Calculated properties

a-InGaZnO4, In atom (bonded to 6 O at 2.11 to 2.49 Å), quenched sample no. 1, free of defects; HSE06 on r²SCAN geometries (remark: such values missed their lab check, which had only other elements; a learned potential made the glass; the sign means little, as η is near 1); ¹¹⁵In NQCC (C_Q) 168 MHz
a-InGaZnO (In:Ga:Zn = 10:1:1), In atom (bonded to 6 O at 2.08 to 2.33 Å), quenched sample no. 1, free of defects; r²SCAN (remark: such values missed their lab check, which had only other elements; a learned potential made the glass); ¹¹⁵In NQCC (C_Q) -244 MHz; ηQ 0.56